Formula, Space group, Case, Method, Remark, Result
Cu2ZnZrS4, I-42m, -, r2SCAN, -, ordinary refractive index 2.820; n (E ∥ c) 2.920
Nb2O6Sr, C2/m, holes in the valence band, HSE06+SOC, -, thermopower S with 1e+18 carriers/cm³ at 300 K 709 μV/K; thermopower S with 1e+19 carriers/cm³ at 300 K 511 μV/K; thermopower S with 1e+20 carriers/cm³ at 300 K 320 μV/K; thermopower S with 1e+21 carriers/cm³ at 300 K 162 μV/K
half-Heusler BiDyPd, -, -, r2SCAN, -, rms atomic displacement of dysprosium per Cartesian direction at 0 K 0.033 Å; rms atomic displacement of palladium per Cartesian direction at 0 K 0.039 Å; rms atomic displacement of bismuth per Cartesian direction at 0 K 0.031 Å
GeLu2O5, C2/c, -, r2SCAN, -, mean on-site force constant Φii of Lu 243 N/m; mean on-site force constant Φii of Ge 618 N/m; mean on-site force constant Φii of O 238 N/m
Cd5S4Te, R3m, holes in the valence band, r2SCAN+SOC, "The undoped crystal's own electrons and holes change the coefficient by 10 μV/K or more up to 10¹⁹ per cm³ at 300 K, up to 10¹⁹ at 600 K and up to 10²⁰ at 900 K, and the second set's often at heavier doping and lower temperature too. Those values, of which some even have their sign reversed, hang on the gap, and on giving electrons and holes the same relaxation time. r2SCAN can close a real gap. HSE06 gives these bands a gap of 0.31 eV", thermopower S with 1e+18 carriers/cm³ at 600 K -38 μV/K; thermopower S with 1e+19 carriers/cm³ at 600 K 32 μV/K; thermopower S with 1e+20 carriers/cm³ at 600 K 77 μV/K
β-B2O3, Cmc21, holes, r2SCAN+SOC, -, thermopower S with 1e+18 carriers/cm³ at 900 K 870 μV/K; thermopower S with 1e+19 carriers/cm³ at 900 K 671 μV/K; thermopower S with 1e+20 carriers/cm³ at 900 K 473 μV/K; thermopower S with 1e+21 carriers/cm³ at 900 K 275 μV/K
AgO4VZn, I-4, holes in the valence band, HSE06+SOC, "The holes are so heavy that they may hop rather than move in bands, which the calculation assumes", thermopower S with 1e+18 carriers/cm³ at 300 K 834 μV/K; thermopower S with 1e+19 carriers/cm³ at 300 K 635 μV/K; thermopower S with 1e+20 carriers/cm³ at 300 K 437 μV/K; thermopower S with 1e+21 carriers/cm³ at 300 K 239 μV/K
S3Tb2, Pnma, 300 K, r2SCAN, -, wavenumber below which vibrational modes carry 50% of the heat current 51 cm^-1; wavenumber below which vibrational modes carry 90% of the heat current 127 cm^-1
Se2TbTl, R-3m, 300 K, r2SCAN+rVV10, -, lattice component of thermal conductivity (κl) 1.6 W/m·K; isotopically pure κph 1.6 W/m·K; lattice thermal conductivity including grain-boundary scattering (100 nm grains) 1.2 W/m·K; lattice thermal diffusivity αL 1.1 mm²/s; isochoric volumetric heat capacity 1.41 MJ/(m³ K); heat-capacity-weighted anharmonic linewidth (% of frequency) 2.5
BaCoO8P2, R-3, 300 K, r2SCAN+U, -, wavenumber below which vibrational modes carry 50% of the heat current 70 cm^-1; wavenumber below which vibrational modes carry 90% of the heat current 318 cm^-1
LaPd2Ga3, P6/mmm, -, r2SCAN, -, temperature coefficient of resistivity at 300 K 0.35 % per K; volume resistivity at 77 K 3.7 uOhm cm; resistivity of a 8 nm nanowire along the most favorable of the three axes at 300 K 29 uOhm cm; current-weighted carrier mean free path ℓ (300 K) 7.6 nm; τ_Drude (300 K) 7.9 fs; electronic thermal conductivity from the Wiedemann–Franz law at 300 K 39 W/m·K
Cs2Te2, Pbam, -, r2SCAN+rVV10, -, √⟨u_a²⟩ of Cs at 298 K 0.158 Å; √⟨u_b²⟩ of Cs at 298 K 0.149 Å; √⟨u_c²⟩ of Cs at 298 K 0.168 Å; √⟨u_a²⟩ of Te at 298 K 0.160 Å; √⟨u_b²⟩ of Te at 298 K 0.148 Å; √⟨u_c²⟩ of Te at 298 K 0.143 Å
B2Fe3O6, Pnnm, 300 K, r2SCAN+U, -, a-axis lattice thermal conductivity 5.2 W/m·K; b-axis lattice thermal conductivity 4.5 W/m·K; lattice thermal conductivity along [001] 4.2 W/m·K
AuCrF6, R-3, 600 K, r2SCAN+U, -, percentage ratio of third-order to harmonic forces under classical thermal sampling 30; Γ_4ph as a percentage of Γ_total for heat-carrying phonons 18; percentage of lattice thermal conductivity from wave-like tunnelling 11
Ba3MnO9Ru2, P-3m1, -, r2SCAN+U, -, √⟨u_c²⟩ of O at 298 K 0.085 Å; rms displacement of O perpendicular to c at 298 K 0.085 Å
AgIn5Te8, P-42m, 600 K, r2SCAN+rVV10, -, percentage ratio of third-order to harmonic forces under classical thermal sampling 30; Γ_4ph as a percentage of Γ_total for heat-carrying phonons 27; percentage of lattice thermal conductivity from wave-like tunnelling 14